trigonal AlSiO3 in #162; r²SCAN; hole mass (harmonic mean over directions): 0.852 m_e
rhombohedral RbNaSn2Cl6 in #146; GGA-PBEsol; hole mass (harmonic mean over directions): 0.581 m_e; shear modulus (Hill average): 2.27 GPa; Young's modulus (Hill average): 6.44 GPa; elastic constant C11: 17.40 GPa; elastic constant C12: 13.57 GPa
monoclinic Pb2SnMgSe4 in #6; GGA-PBEsol; hole mass (harmonic mean over directions): 0.400 m_e; shear modulus (Hill average): 5.28 GPa; Young's modulus (Hill average): 14.71 GPa; Poisson's ratio (Hill average): 0.393; longitudinal speed of sound in a polycrystal: 2.235 km/s
LiAs3O8 in C2/m; GGA-PBEsol (remark: doubtful); hole mass (harmonic mean over directions): 2.600 m_e
K2Li2ThS4 in C2/m; GGA-PBEsol (remark: doubtful); hole mass (harmonic mean over directions): 4.100 m_e
Rb2MgZn2Se4 in C2/m; r²SCAN+D4 (remark: doubtful); hole mass (harmonic mean over directions): 1.226 m_e
Cs2PbBr3I in I4mm; r²SCAN; hole mass (harmonic mean over directions): 0.354 m_e
monoclinic Li2In2SeS3 in #5; GGA-PBEsol; hole mass (harmonic mean over directions): 0.546 m_e; shear modulus (Hill average): 15.49 GPa; Young's modulus (Hill average): 40.90 GPa; highest zone-centre vibration of the computed cell: 375.2 cm⁻¹; Poisson's ratio (Hill average): 0.320; longitudinal speed of sound in a polycrystal: 3.951 km/s
orthorhombic SrCaZnBiAs in #36; HISS; hole mass (harmonic mean over directions): 0.152 m_e; energy of mixing from SrCaZnAs2 and SrCaZnBi2 in the Cmc21 structure: 2.432 meV/atom
monoclinic Sr2PtTeO6 in #12; r²SCAN (remark: doubtful: two programs disagree under PBEsol); hole mass (harmonic mean over directions): 2.946 m_e
tetragonal Rb5NaSOTe in #99; GGA-PBEsol (remark: doubtful); hole mass (harmonic mean over directions): 1.898 m_e
Ba2Sb2O2Te3 in C2/m; r²SCAN+D3(BJ) (remark: doubtful); hole mass (harmonic mean over directions): 0.250 m_e
tetragonal B5N4As in #82; DFT-LDA; hole mass (harmonic mean over directions): 0.627 m_e
triclinic Cd2MgZn3Te6 in #1; r²SCAN; hole mass (harmonic mean over directions): 0.257 m_e; shear modulus (Hill average): 18.41 GPa; Young's modulus (Hill average): 48.46 GPa; highest zone-centre vibration of the computed cell: 255.4 cm⁻¹; energy of mixing from CdZn2Te3 and CdMg2Te3 in the Imm2 structure: 5.711 meV/atom; Poisson's ratio (Hill average): 0.316
BaZnOTe in Cmcm; EV93; hole mass (harmonic mean over directions): 0.608 m_e
triclinic Cu2TeI2Br4 in #2; HSE06+D3(BJ); hole mass (harmonic mean over directions): 0.748 m_e; shear modulus (Hill average): 9.29 GPa; Young's modulus (Hill average): 24.11 GPa; highest zone-centre vibration of the computed cell: 193.4 cm⁻¹; energy of mixing from Cu2TeBr6 and Cu2TeI6 in the R-3 structure: 4.905 meV/atom; Poisson's ratio (Hill average): 0.297
hexagonal ScLiO2 in #194; r²SCAN+D3(BJ)-ATM; hole mass (harmonic mean over directions): 1.173 m_e
rhombohedral Ga5Al3P8 in #160; GGA-PBEsol; hole mass (harmonic mean over directions): 0.297 m_e; shear modulus (Hill average): 50.08 GPa; Young's modulus (Hill average): 125.7 GPa; elastic constant C11: 161.5 GPa; elastic constant C12: 52.59 GPa
CdV2O6 in Amm2; GGA-PBEsol (remark: doubtful); hole mass (harmonic mean over directions): 1.887 m_e
Li4Sr3SnGeN6 in Cm; DFT-LDA; hole mass (harmonic mean over directions): 0.989 m_e
monoclinic WMo2STe3Se2 in #8; rev-vdW-DF2; hole mass (harmonic mean over directions): 1.268 m_e
HgAl4As4Se in R3m; r²SCAN; hole mass (harmonic mean over directions): 0.322 m_e
rhombohedral CsMgZnBO3Br2 in #146; GGA-PBEsol (remark: doubtful); hole mass (harmonic mean over directions): 2.302 m_e
SrCa5Te6 in C2/m; GGA-PBEsol; hole mass (harmonic mean over directions): 0.307 m_e; shear modulus (Hill average): 24.64 GPa; Young's modulus (Hill average): 61.22 GPa; Poisson's ratio (Hill average): 0.242; longitudinal speed of sound in a polycrystal: 3.986 km/s